Calculated properties

Calculations on orthorhombic Sr2HgBi2 (Ibam, orthorhombic) with DFT-PBEsol yield a volume per atom of 35 Å³/atom.
Calculations on the (110) facet of tetragonal NaAgO (I4/mmm, tetragonal) (13.2 Å thick film) with PBE+D3 yield an E_vac − E_CBM of 2.3 eV.
With SevenNet-l3i5 (machine-learned potential), we obtain for rhombohedral InCu3O2 (R-3m, rhombohedral) a bulk modulus B of 53 GPa.
With DFT-PBE, we obtain for an isolated sheet of ordered SnS1.25Te0.75 a calculated Eg of 0.0 eV.
Calculations on the (100) facet of tetragonal ordered Ga0.8Al0.2P (I-4, tetragonal) (17.4 Å thick film) with DFT-r2SCAN yield an ionization potential of 4.9 eV.
Calculations on a neutral V_Hg center in orthorhombic CdHgZnSe3 (Imm2, orthorhombic) (30-atom supercell) with DFT-PBE (remark: doubtful: the moment doesn't fit the electron count, so bands are partly filled on this k-mesh) yield a cell spin magnetic moment of 1.199 μ_B and a maximum site-projected spin moment of 0.194 μ_B.
Calculations on a neutral V_N center (next to 6 Ti) in cubic ordered Zr0.25Ti0.75N (Pm-3m, cubic) (vs. pure elements, 32 atoms/cell) with MACE-MPA-0 (machine-learned potential) yield an energy of formation of 2.2 eV.
Calculations on a neutral H_i center in trigonal ordered WSe1.5Te0.5 (P3m1, trigonal) (vs. pure elements, 24 atoms/cell) with DFT (LDA) (remark: doubtful: it includes the strain energy of another functional's geometry) yield an energy of formation of 0.9 eV.